Calculated properties

compound, system, method, remark, ¹⁷O C_Q [MHz]
amorphous-phase InGaZnO₄, "O atom (bonded to 2 In and 2 Zn; 3.80 Å from the defect) at interstitial H (charge +1; as a hydroxyl; nearest metals Ga at 2.3 Å, Zn at 2.6 Å, In at 2.8 Å, In at 2.9 Å and In at 3.0 Å)", LAK on r2SCAN geometries, such values missed their lab check; a learned potential made the glass; includes a lasting rearrangement of the glass, -2.96